Computed values

With r2SCAN+rVV10 on rev-vdW-DF2 geometries, we obtain for an ordered monolayer of the phosphonic acid C4H11O3P (R-PO(OH)2 → RPO3* + H2, R = butyl) on bare Pt(111) substrate (5 molecules/nm², 1 per cell) (remark: this kind of calculation missed its lab check; such changes were mostly too negative) a change in work function on coating of -1.66 eV. With HSE06 on r2SCAN geometries, we obtain for hexagonal SiC (silicon carbide) (P6$_3$mc) (6H phase, sheared along [2$\bar{1}$$\bar{1}$0] on (0001), remaining stresses zero) (remark: the same calculation in r2SCAN missed its lab check) an ideal shear strength (estimated at r2SCAN's peak strain) of 34.3 GPa.